Calculated properties

Co8Ga7Ge5 (P1, no. 1); r²SCAN; formation energy -0.1 eV per atom